r2SCAN run on interstitial O near the interface of amorphous ZrO2 on amorphous Al2O3, 5.5 Å into the amorphous Al2O3 from interface 1, bonded to 2 Al + 1 O at charge 0, bonded to 4 Al at charge -2 (remark: one site in one model; includes a wider rearrangement of the stack; not converged with the cell's size; the same calculation in HSE06 missed its lab check) finished: defect level (0/-2) above EV of a-ZrO2 = 1.01 eV